free-standing (111) slab of polar orthorhombic (Pca21) HfO2 with 8 cation layers, polar axis: c, adsorbed H2O: 4 per face, cell area: 45 Å²
functional: r2SCAN+rVV10
remark: this method missed its lab check; includes the effect of the field from its faces' net charge
energy change from the bare film (per H2O taken up, negative if favorable): -1.338 eV

free-standing (112) slab of tetragonal (P42/nmc) Hf0.5Zr0.5O2 with 8 cation layers, Miller indices referred to a 3.6 × 3.6 × 5.2 Å cell, alternating Hf and Zr planes, 3 H2O adsorbed per 37 Å² cell on each surface
functional: PBEsol on r2SCAN+rVV10 geometries
remark: the same calculation in r2SCAN+rVV10 missed its lab check; it may have no barrier to the lower form; rough, as the bare film leaves this phase; only metastable
energy change from the bare film (per H2O taken up, negative if favorable): -1.331 eV